We ran HSE06 hybrid DFT on Ca2Al3O6F in P-1 and found that its theoretical band gap is 6.35 eV.

When GaAgIr2 in P4/mmm is calculated with r2SCAN meta-GGA, the volume is 14.8 Å³/atom.

When CrInCl6 in C2 is calculated with r2SCAN meta-GGA, the lowest optical vibration at Γ is 83 cm⁻¹.

We ran r2SCAN meta-GGA on SmLiSe2 in R-3m and found that its electronic permittivity by r2SCAN is 6.22.

When Cu2MgSiTe3S in Cm is calculated with r²SCAN+rVV10, the energy of formation is -0.42 eV/atom.

When BeHgS2 in I-42d is calculated with r²SCAN+rVV10, the volume is 19.0 Å³/atom.

We ran r²SCAN with independent particles and HSE06's gap, at 589 nm on Ca3PbS4 in Pmmm (gap: HSE06, wavelength: 589, thickness: 500) and found that its refractive index at 589 nm, if that lies below the direct gap is 2.69 and its birefringence at 589 nm, if that lies below the direct gap is 0.412.

We ran anisotropic Eliashberg theory in r²SCAN on AlZr4N2 in Cmcm and found that its superconducting temperature by anisotropic Eliashberg theory in r2SCAN is 0.6 K.

We ran r2SCAN meta-GGA on Sc6GeS5 in C2/m and found that its resistivity at 300 K of a square wire 8 nm wide in r2SCAN, with any correction for spin-orbit coupling is 40.9 μΩ cm, its Drude lifetime of the electrons at 300 K in r2SCAN, with any correction for spin-orbit coupling is 8.0 fs, its phonon-limited resistivity at 77 K by Ziman's formula in r2SCAN, with any correction for spin-orbit coupling is 2.92 μΩ cm, its plasma energy in r2SCAN, with any correction for spin-orbit coupling is 4.98 eV, its rise of the phonon-limited resistivity with temperature at 300 K in r2SCAN, with any correction for spin-orbit coupling is 0.379 % per K and its ratio of the highest to the lowest resistivity by direction is 1.06.

We ran r²SCAN+rVV10 on PbAc3C in Pm-3m and found that its energy of formation is -0.38 eV/atom.

When Fe4O5 in Cmcm is calculated with derived from displacements and Berry phases for the dielectric response (r²SCAN+U), the mean frequency of the polar vibrations is 250 cm⁻¹.

When Ba2Na3Si2 in Cmmm is calculated with r2SCAN meta-GGA, the net moment is 0.00 μB/atom.

When Sc2GeTe4 in C2/m (temperature: 300) is calculated with r2SCAN meta-GGA, the lattice thermal conductivity along c at 300 K by the Boltzmann equation in r2SCAN is 0.91 W/(m K).

When Ru2Tl2O7 pyrochlore is calculated with r2SCAN meta-GGA, the theoretical band gap is 0.07 eV.

When MoLuSi in Pnma is calculated with r2SCAN meta-GGA, the theoretical band gap is 0.00 eV.

We ran G0W0 from r²SCAN (with r²SCAN's spin-orbit coupling added) on chalcopyrite lithium gallium telluride in I-42d and found that its theoretical least direct gap by G0W0 with spin-orbit coupling is 2.81 eV and its theoretical excess of the least direct gap over the band gap by G0W0 with spin-orbit coupling is 0.09 eV.